AlI2* → AlI* + I* on Al/Ni-terminated NiAl(110) by optB88-vdW//rev-vdW-DF2 (remark: the same calculation in rev-vdW-DF2 missed its lab check) -> activation barrier from the adsorbed reactant 0.12 eV
electron-impact cracking of CrO(OH) gas to CrO⁺ + OH + 2e⁻ by r2SCAN-D4//ωB97X-D3(BJ) (remark: not checked against measurements) -> thermochemical threshold energy at 0 K 12.98 eV
cubic diamond (C), Ir at a substitutional site, Δμi = 0 for all elements, relative to the elemental phases by r2SCAN with HSE06 band edges (remark: not converged with the cell's size; not checked against measurements) -> formation energy with Fermi level in mid gap 10.91 eV, most stable charge with Fermi level in mid gap 1 e
amorphous Si3N4 with 4.3 NH2 and 4.3 NH per 100 Å² of surface, reaction [C2H3O2]* + HfI4 → I* + [C2H3O2]HfI3 at a full inhibitor layer of acetic acid (bound by AcOH + NH2* → C2H3O2* + NH3; 4.3 per nm²), 1.16 nm² supercell by ωB97M-V//r2SCAN+rVV10 (remark: not checked against measurements; its edge-sharing tetrahedra may be unusually reactive; one patch of a glass that a learned potential made; the slab has a lower form) -> transition-state energy (relative to the separated reactants) 1.23 eV, activation barrier (from the adsorbed state) 2.92 eV, reaction energy (from the separated reactants to the adsorbed products) 0.04 eV, reaction energy (from the separated reactants to the separated products) 0.30 eV